At the DFT-r2SCAN level, Ba2LaRhO6 (C2/m) shows a density of states within about 0.2 eV of the Fermi energy of 0.396 states/eV per atom, a spin polarisation in the vicinity of the Fermi level of -100 % and a largest single-site spin moment (m_max) of 1.149 Bohr magnetons.

According to SCAN, Y2TaNbPb2 (P-4m2) has a formation enthalpy of -0.35 eV atom⁻¹.

According to DD-r2SCANH, Cs2KZrOF5 (I4mm) has a theoretical lowest direct band-gap energy E_dir of 9.059 eV.

According to r2SCAN+D3(BJ), C4H10Cl2N10Zn (C2/c) (+3.6% biaxial strain in the (001) plane, other dimensions held) has a theoretical lowest direct band-gap energy E_dir of 4.697 eV.

At the DFT (LDA) level, GeSnSTe (P4/mmm) (under an applied pressure of 6 GPa) shows an average volume per atom of 23.0 A^3/atom.

At the DFT-r2SCAN level, Y4Co4Ga (C2/m) shows a formation enthalpy of -0.18 eV atom⁻¹.

At the DFT-PBEsol level, magnesium indium selenide (I-4) shows a theoretical lowest direct band-gap energy E_dir of 1.265 eV.

According to r2SCAN+D3(BJ), SbO2IF8 (P21/c) (under an applied pressure of 2 GPa) has a theoretical Eg of 3.41 eV.

At the DFT-HSE06 level, Zr4Pd5In (P4/mmm) (+2% uniaxial deformation along [110], cell otherwise fixed) shows a theoretical Eg of 0.00 eV.

According to DFT-HSE06, Zn3Al2S5Se (R3) has a lowest photon energy hν with α ≥ 10 μm⁻¹ of 4.670 eV, a R(589 nm) of 15.18 %, a refractive index at a wavelength of 589 nm of 2.277, an Im(ñ) at 589 nm of 0.000, a refractive index at a wavelength of 193 nm of 3.042 and an Im(ñ) at 193 nm of 1.414.

At the DFT-r2SCAN level, Ga3TiSn2N2 (P3m1) shows a density of states within about 0.2 eV of the Fermi energy of 0.349 states/eV per atom.

According to rVV10+SOC, TiPt3S3Se5 (P3m1) has a density of states within about 0.4 eV of the Fermi energy of 0.316 states/eV per atom.

At the DFT-PBEsol level, Ir2NiSn (P4/mmm) shows a Debye temperature ΘD from the average sound velocity of 354.3 K.

At the DFT-r2SCAN level, KNaCdSnS4 (I-4) (+2.25% shear deformation between [100] and [001]) shows a directionally averaged hole effective mass (harmonic mean) of 0.961 mₑ, an E_strain of 0.574 meV per atom and a shearing stress of 0.306 GPa.

According to DFT-HSE06, Nb5VRhNi (Pmm2) has a density of states within about 0.2 eV of the Fermi energy of 0.541 states/eV per atom.

At the MN15 level, SrAs2Se3S (P1) (ordered P1 structure with 59% unlike-atom pairs) shows a theoretical Eg of 3.21 eV.

At the DFT-HSE06 level, Cu2NiSn (R3m) (under an applied pressure of 2.5 GPa) shows a density of states within about 0.2 eV of the Fermi energy of 0.315 states/eV per atom.

According to r2SCAN-L, Ca2SiTe4 (Imma) (ordered Imma structure with 62% unlike-atom pairs) (remark: doubtful: it includes the strain energy of another functional's geometry) has a ΔE vs. Cmmm order of 212.5 meV per atom.

At the vdW-DF3-opt1 level, Tl2WBr6 (Fm-3m) (-2% equibiaxial strain in (111)) shows an average volume per atom of 28.1 A^3/atom.

At the DFT-PBEsol level, Ti3Pd2PtIn3 (P-62m) (+1.2% uniaxial strain along [0001]) shows a net spin moment of 0.13 Bohr magnetons per atom.

According to r2SCAN+D3(BJ), C4H5IN2O (P-1) (-4.5% biaxial strain in the (010) plane, other dimensions held) has a theoretical lowest direct band-gap energy E_dir of 3.827 eV.

At the vdW-DF2 level, HgBr3 (C2) (remark: doubtful: it relaxed to a cell whose proportions differ from the given one's by over 8%) shows an average volume per atom of 36.6 A^3/atom.

At the DFT-PBEsol level, NbNi7 (Fm-3m) (remark: doubtful) shows a net spin moment of 0.18 Bohr magnetons per atom.

According to PBEsol+D3(BJ), C32H34N2O2S2 (P-1) (remark: doubtful: the cell isn't fully relaxed) has a directionally averaged hole effective mass (harmonic mean) of 8.236 mₑ.